crystal, space group, case, functional, largest local magnetic moment (spin contribution) [μ_B]
CrBaS₂, P4/nmm, -, r²SCAN+rVV10, 3.356
VBa₃O₆, Cmc2₁, "Ba-site Cs (7-fold site), 16.7% Cs substitution", LDA, 0.695